Calculated properties

Formula  Symmetry  Theory  Remark  Formation energy referenced to the Pm phases of InSbSe and InSbS [meV per atom]
ordered InSbSe0.25S0.75  Cm  r2SCAN+rVV10  doubtful: it includes the strain energy of another functional's geometry  -0.712